formula & space group & method & remark & CBM effective mass [m_0] \\
\hline
CdSbO$_{2}$F & P2$_{1}$/m, #11 & rVV10 & - & 1.14 \\
Ba$_{4}$Li$_{3}$AgP$_{4}$ & Imm2, #44 & AM05 & doubtful & 0.40 \\
Au$_{2}$CaGeSe$_{2}$Te$_{2}$ & C2, #5 & DFT (PBEsol) & - & 0.24 \\
In$_{2}$Si$_{4}$O$_{11}$ & P$\bar{1}$, #2 & rVV10 & - & 0.55 \\
SnZn$_{3}$SSe$_{3}$ & P3m1, #156 & vdW-DF2 & - & 0.75 \\
Sn2HfS2Se4 & P3m1 & vdW-DF3-opt2 & - & 0.42 \\
Cd$_{2}$Mg$_{2}$SeTe$_{3}$ & P3m1, #156 & DFT (r2SCAN) & - & 0.15 \\
RbLiH$_{2}$I$_{4}$ & I222, #23 & DFT (LDA) & doubtful & 0.34 \\
YSc$_{5}$WO$_{12}$ & P1, #1 & r2SCAN+rVV10 & doubtful & 4.29 \\
NaMgAsO$_{4}$ & I$\bar{4}$, #82 & DFT (r2SCAN) & - & 0.48 \\
AgCdInS$_{3}$ & Cm, #8 & HISS+SOC & - & 0.19 \\
Rb$_{3}$LuBrCl$_{5}$ & P1, #1 & DFT (PBEsol) & - & 0.42 \\
C$_{2}$Br$_{4}$S$_{2}$ & P2$_{1}$/c, #14 & mBEEF & - & 2.36 \\
BaSn$_{2}$O$_{3}$ & C2/c, #15 & DFT (PBEsol) & doubtful & 0.63 \\
Tl$_{2}$HSeBr & P2$_{1}$/m, #11 & DFT (r2SCAN) & doubtful & 0.32 \\
SrCaAuSb & F$\bar{4}$3m, #216 & DFT (r2SCAN) & - & 0.17 \\
Sn$_{5}$S$_{2}$Se$_{2}$Te & R3m, #160 & hybrid DFT (HSE06) & - & 0.17 \\
Bi3SbO4F4 & Cm & rVV10 & - & 0.58 \\
ZnAlInTiO$_{6}$ & R3, #146 & DFT (r2SCAN) & doubtful & 1.12 \\
NaBaSrO$_{6}$I & F$\bar{4}$3m, #216 & DFT (PBEsol) & - & 0.48 \\
Ca$_{4}$PAsO & I4mm, #107 & mBEEF & - & 0.35 \\
Rb$_{2}$ZnSnTe$_{4}$ & I$\bar{4}$2m, #121 & DFT (LDA) & - & 0.27 \\
NaScIn$_{2}$Cl$_{6}$ & R3, #146 & EV93 & doubtful & 3.98 \\
Pb$_{4}$Ge$_{2}$SeTe$_{5}$ & P3m1, #156 & DFT (PBEsol) & - & 0.12 \\